Calculated properties

We ran DFT (PBEsol) on Zn_Fe (site 2 of 2) in C14 Laves phase TaFe₂ (12.5% Zn-doped) and found that its DOS near EF (about ±0.4 eV) is 1.091 states/eV per atom, its spin polarisation in the vicinity of the Fermi level is 3.08 %, its net spin magnetization integrated over the cell is 8.175 Bohr magnetons and its largest atomic spin magnetic moment is 1.354 Bohr magnetons.

When As substituting for Se (site 4 of 5) in NbMo3Se5Te3 (space group P3m1) (20% As) is calculated with rev-vdW-DF2 (remark: doubtful), the DOS near EF (about ±0.4 eV) is 0.455 states/eV per atom and the spin polarisation in the vicinity of the Fermi level is -1.72 %.

When neutral v_Mn in intermetallic MnRu₃ (space group P6₃/mmc) (cell size N_atoms = 24) is calculated with DFT (PBEsol), the DOS near EF (about ±0.4 eV) is 1.003 states/eV per atom and the spin polarisation in the vicinity of the Fermi level is -2.34 %.

We ran DFT (PBE) on Ga_Ge (next to 1 Mo, 5 Si and 4 W) in WMoGe₂Si₂ (space group P4mm) (6.25% Ga-doped) and found that its DOS near EF (about ±0.4 eV) is 0.192 states/eV per atom.